crystal; space group; theory; remark; ΔE_f [eV per atom]
rhombohedral Pt2NiGe3; R3m; HSE; -; -0.30
orthorhombic MgCd2SeTe2; Immm; HSE; doubtful: it includes the strain energy of another functional's geometry; -0.64
B2Al4As5P; P3m1; r²SCAN; -; -0.27
orthorhombic carbon disulfide; Pnma; BEEF-vdW; -; 0.08
monoclinic MgZn3Hf4N8; C2; r²SCAN; -; -1.26
Cu2Pb2PBi3; C2; WC; doubtful: it includes the strain energy of another functional's geometry; 0.29
CoRh3Sb4P4; P1; MACE-MPA-0 (machine-learned potential); -; -0.47
Nb3Cr2; I4/mmm; r²SCAN; -; 0.15
rhombohedral ZnAl4As4Se; R3m; vdW-DF; doubtful: it includes the strain energy of another functional's geometry; -0.62
tetragonal In2GaP3; P-4m2; LDA; doubtful: it includes the strain energy of another functional's geometry; -0.25
orthorhombic PbZrSe3; Amm2; MACE-MPA-0 (machine-learned potential); -; -0.84
In7P6Sb; Cm; PET-OMAD-S (machine-learned potential); -; -0.17
tetragonal AgGaGeSe4; I-4; MACE-MPA-0 (machine-learned potential); -; -0.39
monoclinic MgCd2Sc6In3; C2/m; r²SCAN; -; -0.43
tetragonal CsNa2VO4; I-42m; SCAN+rVV10; -; -2.42
hexagonal Y3Co2Sn4; P-6; r²SCAN; -; -0.52